{"compound": "aluminium diboride", "space_group": "#191", "system": "arsenic substitutional on aluminum (As(Al)), 1 of 18 replaced", "method": "WC", "density of states within about 0.4 eV of the Fermi level [states/eV per atom]": 0.115}
{"compound": "HfCu8In3", "space_group": "P3m1", "system": "neutral Cu vacancy (site 1 of 4), 36-atom cell", "method": "DFT (PBEsol)", "density of states within about 0.4 eV of the Fermi level [states/eV per atom]": 0.341}
{"compound": "Ba2ScTiO6", "space_group": "Fm-3m", "system": "neutral O vacancy, 30-atom cell", "method": "HSE12", "net spin moment of the cell [μB]": 1, "largest spin moment on one atom [μB]": 0.162}
{"compound": "ScSb3Se6", "space_group": "#8", "system": "neutral antisite selenium on the antimony sublattice (Se(Sb)) (site 3 of 3), 30-atom host supercell", "method": "HSE06+D3(BJ)", "remark": "doubtful: a missing or small moment may come from starting with too little spin, or none", "computed gap between filled and empty levels [eV]": 0.000}